DFT results

an As DB (backed by 2 Ga + 1 In) near the Al2O3/In0.5Ga0.5As(110) interface (1.0 Å into the In0.5Ga0.5As from interface 1, the upper (110) face of In0.5Ga0.5As against Al2O3, total charge 0, reaction: As• + H2O → As-OH + H) was studied in r²SCAN (remark: one path at one site in one model; the released atom ends up bonded, not free; an end point may not be fully relaxed; more than one step, with one saddle converged; not checked against measurements), where its energy of the transition state relative to the neutral dangling bond alone and H2O in the gas equals 1.22 eV.
the silicon dangling-bond defect with one germanium, one oxygen and one silicon neighbor close to the interface of SiO2 on Si0.5Ge0.5(001) strained to the silicon lattice constant (0.7 Å into the Si0.5Ge0.5 from interface 2, total charge 0, reaction: Si• + H2O → Si-OH + H) was studied in r²SCAN+rVV10 (remark: one path at one site in one model; the released atom ends up bonded, not free; the bonds that change differ from those named; only one step of a longer route, starting from an intermediate; not checked against measurements), where its energy of the transition state relative to the neutral dangling bond alone and H2O in the gas equals 0.36 eV and its energy of the final state relative to the neutral dangling bond alone and H2O in the gas equals -0.46 eV.
an unsaturated bond on a Ga atom bonded to three As atoms, close to the interface of HfO2 on GaAs(110) (1.0 Å into the GaAs from interface 1, the upper (110) face of GaAs against HfO2, total charge 0, reaction: Ga• + H2O → Ga-OH + H) was studied in HISS (remark: one path at one site in one model; the released atom ends up bonded, not free; may include a change elsewhere in the stack; not checked against measurements), where its energy of the transition state relative to the neutral dangling bond alone and H2O in the gas equals 0.91 eV and its energy of the final state relative to the neutral dangling bond alone and H2O in the gas equals -0.34 eV.